We ran r2SCAN+rVV10 on FeC6O2N6H8 (C2/m) (remark: has imaginary modes; without LO-TO splitting) and found that its top zone-centre optical mode is 3280 cm-1.